Computed values

Q: What does PBEsol ΔSCF on HSE06 geometries give for an O atom (bonded to 3 Al at 1.74 to 1.90 Å; 2.6 Å from the defect's centre; 4.7 Å into the amorphous Al2O3 from the interface) at an O vacancy (charge +2; 5.4 Å into the amorphous Al2O3 from the interface) in a stack of a-Al₂O₃/β-Ga₂O₃(2̄01) (remark: atoms' shifts narrowly missed their lab check; one small model of the interface; the glass has partly ordered; includes a wider rearrangement of the stack; atoms move off their sites)?
A: The change in the same atom's O 1s binding energy on introducing the defect is 0.63 eV, the O 1s chemical shift due to initial-state effects, relative to the same atom in the defect-free system is 0.27 eV and the screening part of the defect-induced O 1s core-level shift (same atom, with vs. without the defect) is 0.36 eV.

Task: estimate the r²SCAN+rVV10//rev-vdW-DF2 result for an adlayer of CH on the Si-terminated (011) surface of MnP-type RhSi (lattice parameters b < a < c) (supercell area of 1.58 nm²) (remark: not checked against measurements).
Answer: adsorbate formation energy averaged over the layer, 0.6 nm⁻², with chemical potentials set by CH₄(g) and H₂(g) 2.06 eV

Q: What does rev-vdW-DF2 give for the RhF₄ adsorbate on the Al/Rh-terminated RhAl(110) facet?
A: The zero-point energy change on adsorption (ΔZPE) is 0.02 eV, the q_ads (Bader) is -2.24 e, the Δφ on adsorption at 1.01 nm² per adsorbate is 0.31 eV and the highest harmonic vibrational frequency of the adsorbate is 386 cm^-1.

Q: What does r²SCAN+rVV10//rev-vdW-DF2 give for SiH₂F₂ adsorbed on the Mo (110) facet (remark: the same calculation in rev-vdW-DF2 missed its lab check; some starts fell apart, so it may be short-lived)?
A: The energy of adsorption (negative = exothermic) is -2.43 eV and the formation energy referenced to gas-phase HF, SiH₄ and H₂ is -5.04 eV.

Task: estimate the one-shot HSE06 on r²SCAN+rVV10 orbitals and geometries result for an unsupported 6-cation-layer HfO₂ (010) slab cleaved from the monoclinic P21/c phase (HF coverage of 1 per 26 Å² on each side) (remark: not checked against measurements; sensitive to the arrangement of H).
Answer: IE shift vs. bare film (from bulk Ev, avg. of both faces) -0.39 eV

Task: estimate the r²SCAN result for a Ga atom (bonded to 4 O; 2.85 Å from the defect) at interstitial H (charge -1; as H on metal; nearest metals Ga at 1.6 Å, Zn at 2.0 Å, Ga at 2.7 Å, Ga at 2.8 Å and Zn at 3.0 Å) in a-InGaZnO₄ obtained at a quenching rate of 3 K ps⁻¹ (remark: not checked against measurements; a learned potential made the glass; usually not the lowest form at this charge; without the cell's charged background, about 0.2 eV higher per unit of positive charge; with the core hole its sign may differ).
Answer: initial-state ΔBE(Ga 1s) vs. the Ga mean in the defect-free film 0.02 eV and initial-state Ga 1s core-level binding energy shift relative to the same atom in the defect-free structure 0.01 eV

Task: estimate the harmonic transition-state theory on RPBE//rev-vdW-DF2 result for *CH₂CHCH + *O → *CHCHCH + *OH on Rh(211).
Answer: log10 of the forward reaction rate per site in s⁻¹ at unit coverages and 200 °C -0.6, log10 of the forward reaction rate per site in s⁻¹ at unit coverages and 300 °C 1.7, log10 of the forward reaction rate per site in s⁻¹ at unit coverages and 400 °C 3.4 and log10 kb (s⁻¹ per site, unit coverages) at 300 °C -0.3

Q: What does r²SCAN+rVV10 give for wurtzite GaN with Sc on 37.5% of the cation sites (stress-free, one quasi-random Ga30Sc18N48 cell, uniform polarization reversal through the layered hexagonal structure) (remark: this method missed its lab check; real films switch at far lower fields)?
A: The Ec,int from the path's maximum slope, forward direction is 16.0 MV/cm and the Ec,int from the path's maximum slope, backward direction is 16.0 MV/cm.